crystal & symmetry & system & functional & remark & net spin moment of the cell [μB] & largest spin moment on one atom [μB] \\
\hline
Mg$_{2}$SeTe & R-3m & neutral Mg self-interstitial, 52-atom supercell & DFT (r2SCAN) & doubtful: the moment doesn't fit the electron count, so bands are partly filled on this k-mesh & 1 & 0.055 \\